indium(II) sulfide (InS) [Pnnm, #58] was studied in HSE, where its theoretical VBM–CBM gap equals 2.20 eV. Measurements on it find a band gap of 1.9 eV (orthorhombic).

PdFeBi2O6 [P1, #1] was studied in r2SCAN+U+rVV10, where its theoretical minimum direct band gap equals 1.22 eV.

CrAlScFeTe6 [P-1, #2] was studied in r2SCAN+rVV10, where its theoretical VBM–CBM gap equals 0.48 eV.

Within r2SCAN+U, barium cuprate (BaCuO2) [Pnma, #62] is found to have a K0 of 80 GPa. As measured, BaCuO2 (Im-3m) has a bulk modulus of 114 GPa.

SnCu4Te4 [P-4, #81] was studied in r2SCAN+rVV10, where its formation enthalpy equals -0.07 eV per atom.

Al2Fe3B2 [Cmmm, #65] was studied in r²SCAN (remark: the magnetic order is undecided), where its net magnetic moment μ equals 0.00 μ_B/atom.

Within r²SCAN, ReSi18(NH)9(NH2)N20 [P1] is found to have a K0 of 103 GPa.

Within HSE, MgV3O9 [C2/c] is found to have a theoretical minimum direct band gap of 1.17 eV.